Calculations on monoclinic TiMnBi2O6 in Pm, monoclinic with r²SCAN+U yield a hole effective mass at 13° from [101] of 6.6 mₑ, a hole eff. mass (b direction) of 9.8 mₑ and a hole effective mass at 19° from [10−1] of 13 mₑ.